## silicon dangling bond backed by one atom each of germanium, oxygen and silicon with added hydrogen close to where HfO2/SiO2 meets Si0.5Ge0.5(001) strained to silicon, 0.4 Å into the Si0.5Ge0.5 from interface 4, the lower (001) face of Si0.5Ge0.5 against SiO2
r2SCAN results
remark: one site in one model; a lower structure may be missing; the same calculation in HSE06 missed its lab check
binding energy (positive if bound) relative to interstitial H 6.7 Å into the Si0.5Ge0.5 (Fermi level at mid-gap of Si0.5Ge0.5): 2.65 eV
binding energy (positive if bound) relative to interstitial H 6.7 Å into the Si0.5Ge0.5 (Fermi level at the CBM of Si0.5Ge0.5): 2.33 eV